Calculated properties

According to r²SCAN, copper [Fm-3m, no. 225] (under [100] uniaxial tensile stress) (remark: past the first instability in r2SCAN) has a true tensile stress (at 25% tensile strain) of 24.7 GPa, a true tensile stress (at 25.6% tensile strain) of 25.0 GPa, a true tensile stress (at 26.2% tensile strain) of 25.2 GPa, a true tensile stress (at 27.5% tensile strain) of 25.9 GPa, a true tensile stress (at 30% tensile strain) of 26.8 GPa and a true tensile stress (at 32.5% tensile strain) of 27.5 GPa.